DFT results

Crystal	Case	Functional	Remark	Result
the reaction HCOO* → CO2* + H* on Rh(111) precovered with 11.9 F per nm²	1.01 nm² cell	rev-vdW-DF2	this method missed its lab check on clean surfaces' barriers; the barrier may be too high, as the path starts above the reactants' lowest state; the saddle is mainly another motion than the bond's breaking; it binds differently on the clean surface	difference in gas-referenced transition-state energy between the covered and clean surfaces (covered − clean) 1.31 eV
alpha-aluminum(III) oxide	C replacing O, minimum-energy configuration at every charge state	DFT (r2SCAN)	not checked against measurements	defect relaxation volume for q = 0 5.4 Å3